Calculated properties

formula, space group, theory, g(EF) [per eV per atom]
Ca8RhAu2, C2/m, DFT-r2SCAN, 0.71
YNbSn, P4/nmm, DFT-r2SCAN, 0.40
Mn2P5O15, P2/c, r2SCAN+U, 0.13
YFeCoSi2, I-4m2, DFT-r2SCAN, 0.42
La4Al, I4/m, DFT-r2SCAN, 1.09
Ti2Pd5Cu, I4/mmm, DFT-r2SCAN, 0.64
Y3AgAl3Si2, P-62m, DFT-r2SCAN, 0.42
RbYCu2Sb2, P-3m1, r2SCAN+rVV10, 0.18
Zr6AlN, R-3, DFT-r2SCAN, 0.87
EuRu(PO4)2, C2/m, DFT-r2SCAN, 0.67
Cu3Sb, P63/mmc, DFT-r2SCAN, 0.24
CsAu3Si, C2/m, DFT-r2SCAN, 0.22
La2TaPt4Ge3, P-4m2, DFT-r2SCAN, 0.70
Fr6At2Br3, C2/m, r2SCAN+rVV10, 0.19
CsYbAlSe3, Cmcm, r2SCAN+rVV10, 0.26
Hf6As2S, C2/m, DFT-r2SCAN, 0.63
La2Pd2GeP, P-6m2, DFT-r2SCAN, 0.48
CuCoS4, P21/c, DFT-r2SCAN, 0.33
Ni7AlSb2P2, I4/mmm, DFT-r2SCAN, 0.27
Y2Ag3Zn, Pmm2, DFT-r2SCAN, 0.66
Ba2Pd3AuGe4, P-4m2, DFT-r2SCAN, 0.50
La3Al2Ge4, C2/m, DFT-r2SCAN, 0.45
Zr2TiC2, C2/m, DFT-r2SCAN, 0.35
La2RuC4, Ibam, DFT-r2SCAN, 0.15
La5Au, Cm, DFT-r2SCAN, 1.05
LaZnBi2, P4/nmm, r2SCAN+rVV10, 0.38
skutterudite CoP3, -, DFT-r2SCAN, 0.015
Ta2NiIr, I4/mmm, DFT-r2SCAN, 0.63
ScIr4CuGa2, P4/mmm, DFT-r2SCAN, 0.30
AgMnO3, Im-3, r2SCAN+U, 0.19
LaRhPO, P4/nmm, DFT-r2SCAN, 0.31
BaAu2Sn2, I4/mmm, DFT-r2SCAN, 0.41